DFT results

We ran r2SCAN on r2SCAN+rVV10 geometries on the reaction Te-O + NH3 → Te-NH2 + H-O of one molecule with one Te-O bond in amorphous phase of TeO2 (one typical bond, r = 1.99 Å, θ(Te–O–Te) = 126°, nearest neighbors of attacked Te: 4 O, of leaving O: 2 Te) (remark: the same calculation in r2SCAN+rVV10 missed its lab check on reaction energies; a learned potential made the glass; other bonds change too) and found that its reaction energy ΔE referenced to the isolated molecule and the bare glass, negative if favorable is 1.17 eV.